First-principles data

Crystal  Space group  Case  Method  Remark  Result
bare Co(0001) surface  -  reaction WCl5 → WCl4* + Cl*, in-plane cell area 0.84 nm², pressure of the gas 10 Pa  transition-state theory on optB88-vdW//r2SCAN+rVV10  r2SCAN+rVV10 missed its lab check on sticking probabilities; its electronic state is in doubt; the product can fall back, so it assumes a further step that takes 1 s  log10 of the net rate per site in s⁻¹, ignoring competing reactions (150 °C) 4.1; log10 of the net rate per site in s⁻¹, ignoring competing reactions (250 °C) 4.0; log10 of the net rate per site in s⁻¹, ignoring competing reactions (350 °C) 3.6; log10 of the net rate per site in s⁻¹, ignoring competing reactions (450 °C) 3.2
monoclinic indium gallium zinc oxide (InGaZnO4)  P2/m  v_In center, ordered-cation model, ground-state structure for each q  HSE06 hybrid DFT  a doubtful state; the supercell may bias an open shell's anisotropy; not checked against measurements  slope of the formation energy with tensile biaxial strain in the (001) plane (charge 0) 75 meV/%; slope of the formation energy with tensile strain under uniaxial stress along [100] (charge 0) 26 meV/%
Cu/Cu(111), single adatom at a B-type step with alternating Cu and Sn edge atoms  -  -  transition-state theory on r2SCAN+rVV10  this method missed its lab check on barriers; the adatom is metastable, as it's lower once it enters or rearranges the surface; the added element's arrangement is assumed  rate per path of descending the step by a hop (25 °C) 31 s⁻¹; rate per path of descending the step by a hop (100 °C) 4900 s⁻¹; rate per path of descending the step by a hop (250 °C) 1.6e+06 s⁻¹; rate per path of descending the step by a hop (400 °C) 3.9e+07 s⁻¹
Si0.5Ge0.5(100)-(2×1), with one H on each dimer atom  -  etch step (*Si)GeF3 + HF(g) + H2O(g) → *SiH + GeF4(g) + H2O(g) (HF breaking the last Ge-Si back bond, with H2O as the proton's relay; once the site has reacted with 2 HF), initial first coordination shell of one Ge: F at 1.72, 1.74, 1.74 Å and Si at 2.39 Å, in-plane cell area 1.22 nm²  RPBE//r2SCAN+rVV10  not checked against measurements; one random arrangement of the alloy  co-adsorption energy of both molecules before reaction (negative if bound) -0.27 eV; reaction energy (from the separated reactants to the separated products) -0.22 eV; reaction energy (from the separated reactants to the adsorbed products, before desorption) 1.16 eV; desorption energy of both gaseous products -1.38 eV